{"compound": "KScMnCl6", "space_group": "P312", "method": "PBEsol+DMFT", "largest persistent d-electron local moment in the paramagnet [μ_B]": 4.873, "largest equal-time local magnetic moment of any d shell [μ_B]": 4.886}